| compound | space group | system | theory | remark | result |
|---|---|---|---|---|---|
| CHCHCHC* → CCHCHC* + H* on Al/Ru-terminated RuAl(110) | - | - | r2SCAN+rVV10//rev-vdW-DF2 | the same calculation in rev-vdW-DF2 missed its lab check; the slab's lower magnetic state isn't used | activation barrier from the adsorbed reactant 0.25 eV |
| a-In–Ga–Zn–O with cation ratio In:Ga:Zn = 2:1:3 | - | O atom (neighbours Zn at 1.95 Å (which has 4 O), In at 2.12 Å (6 O), In at 2.22 Å (6 O), Zn at 2.26 Å (6 O)), quenched sample no. 3, free of defects, convolved with a 1 eV broadening function, energies calibrated on the observed peak of ZnO | LAK with a full core hole on r2SCAN geometries | such values missed their lab check; a learned potential made the glass | onset of the O K-edge absorption (where the cross-section reaches 0.25 Mb) 531.65 eV; centroid of the O K-edge absorption (over 528 to 548 eV) 538.29 eV; peak energy of the O K-edge absorption (1st of 3 peaks) 533.3 eV; peak energy of the O K-edge absorption (2nd of 3 peaks) 536.9 eV; peak energy of the O K-edge absorption (3rd of 3 peaks) 546.4 eV |
| diniobium nitride (Nb2N) | P-31m, #162 | Cr_i migration | DFT-r2SCAN | - | Bader charge of Cr (in the lowest state) -0.69 e; magnetic moment of Cr (in the lowest state) 0 μB; relaxation volume (in the lowest state) 15.3 Å³; shortest Cr-N distance (in the lowest state) 2.15 Å; shortest Cr-Nb distance (in the lowest state) 2.35 Å |
| ZnO(10-10)-supported Bi_2 (clean surface, wurtzite phase) | - | minimum-energy configuration found, non-reacted with the surface | rev-vdW-DF2 | the same calculation in r2SCAN+rVV10 missed its lab check | binding energy per atom against isolated adatoms (positive if bound) 0.73 eV; energy to detach one atom as an isolated adatom 1.45 eV; binding energy per atom against free atoms (positive if bound) 2.49 eV |
| I(ads) on Ru(0001) precovered with C5H5 at 1.9 groups/nm² | - | cell cross-section 1.59 nm^2 | optB88-vdW//rev-vdW-DF2 | the same calculation in rev-vdW-DF2 missed its lab check on clean surfaces; the clean surface's cell may differ in width | change in adsorption energy from the clean surface (positive if weaker) 0.14 eV |
| tetragonal strontium titanate | - | Ti-site Hg, total spin moment of 0 μB in the 0 charge state and 1 μB in the -1 charge state, with a metastable structure in the 0 charge state | DD-r2SCAN | one charge is never the lowest (negative U); depends on the cell's size; may include a distortion of the host itself; such values missed their lab check | emission width at 0 K (electron capture at charge 0) 0.60 eV |
| bare anatase-phase TiO2 (101) substrate | - | Cl atom (bonded to Si, and to Ti of the surface) of intact adsorbed Si2Cl6, coverage 0.86 × 10¹⁴ cm⁻² | r2SCAN ΔSCF on r2SCAN+rVV10 geometries | not checked against measurements; at best metastable, as a reacted form is lower | core-level Cl 2p3/2 binding-energy shift (relative to Cl bonded to Si in gaseous Si2Cl6) -0.49 eV; initial-state part of the Cl 2p3/2 shift (relative to Cl bonded to Si in gaseous Si2Cl6) 0.72 eV; final-state (screening) part of the Cl 2p3/2 shift (relative to Cl bonded to Si in gaseous Si2Cl6) -1.21 eV |
| amorphous oxide of In and Ga in the atomic ratio 3:1 | - | O atom (bonded to 2 In and 1 Ga; 3.68 Å from the defect) at interstitial H (charge +1; as a hydroxyl; nearest metals In at 2.4 Å, In at 2.4 Å, In at 2.8 Å, In at 2.9 Å and In at 2.9 Å) | HSE06 on r2SCAN geometries | such values missed their lab check; a learned potential made the glass | quadrupole coupling C_Q of ¹⁷O 5.71 MHz |
| magnesium and tungsten co-doped zinc blende AlN, 37.5 at.% Mg and 12.5 at.% W on the cation sublattice | - | fully relaxed, single Al24Mg18W6N48 SQS | r2SCAN+rVV10 | - | effective coordination number of Al 3.7; mean bond length of Al 1.888 Å; effective coordination number of Mg 3.8; mean bond length of Mg 2.058 Å; effective coordination number of W 3.8; mean bond length of W 1.867 Å |
| non-crystalline Al2O3 layer over a non-crystalline InGaZnO4 underlayer | - | O atom (bonded to 1 Ga at 1.91 Å, 1 Sn at 2.03 Å and 1 In at 2.14 Å; bonded to the added Sn; 1.5 Å into the amorphous InGaZnO4 from the interface) at Sn on Ga's site with added F (charge 0; 2.8 Å into the amorphous InGaZnO4 from the interface) in a stack | r2SCAN ΔSCF on HSE06 geometries | atoms' shifts narrowly missed their lab check; one small model of the interface; includes a wider rearrangement of the stack | core-level O 1s binding-energy shift (relative to the same atom without the defect) 0.38 eV |
| baddeleyite-type hafnium oxide | - | O-site C complexed with Hf-site Sn, O site, CN = 3 (Hf), d_avg = 2.08 Å, M = 1 μB (q = +1), 2 μB (q = 0) | DD-r2SCAN | one charge is never the lowest (negative U); the spin is unsure | mass-weighted displacement ΔQ between the charge states (+1/0) 6.32 amu^½ Å; largest displacement of an atom between the charge states (+1/0) 0.88 Å |
| gallium phosphide (GaP) | - | P-site Se | DFT-r2SCAN | - | Bader charge of the Se atom (defect charge +1) -0.81 e |
| CH4 adsorbate on the clean (110) surface of niobium | - | undissociated, 0.81 molecules/nm² | vdW-DF2 | the same calculation in r2SCAN+rVV10 missed its lab check | adsorption energy (negative if bound) -0.11 eV |
| elimination of one N(CH3)2 ligand from surface-bound Al(N(CH3)2)2(ethylcyclopentadienyl), leaving Al(N(CH3)2)(ethylcyclopentadienyl)* and N(CH3)2* on the Al/Ir-terminated (110) face of IrAl | - | - | RPBE//rev-vdW-DF2 | an adsorbate's ring lies on the surface, and has nearly left its metal | activation barrier from the adsorbed reactant 1.06 eV |
| breaking of the silicon-silicon bond in Si(SiH3)(OH)2-SiH3 (a molecular model of silicon) by the F⁻ ion in water | - | no added explicit waters, c(etchant) = 1 mol dm⁻³, via an associative pathway | r2SCAN-D4/SMD//B3LYP-D4 | this method missed its lab check; with so few waters the separated reactants lie too high, so the etchant seems too reactive | Gibbs energy of the reactant complex relative to the separated reactants (25 °C) -52.1 kJ/mol; Gibbs energy of the first transition state relative to the separated reactants (Si-F forms, 25 °C) -30.5 kJ/mol; Gibbs energy of the first intermediate relative to the separated reactants (adduct, 25 °C) -59.9 kJ/mol; Gibbs energy of the second transition state relative to the separated reactants (Si-Si breaks, 25 °C) -53.7 kJ/mol; Gibbs energy of the second intermediate relative to the separated reactants (with the bond broken and a new group on the center, 25 °C) -65.8 kJ/mol; Gibbs energy of the third transition state relative to the separated reactants (H transfer, 25 °C) -69.0 kJ/mol |
| triniobium aluminide (Nb3Al) | Pm-3n, #223 | isolated [100] nanowire with a diameter of 0.83 nm, made, modeled as a periodic Al4Nb12 cell of 16 atoms | PBEsol on rescaled r2SCAN geometries | - | density of states at the Fermi level 0.977 states/(eV atom) |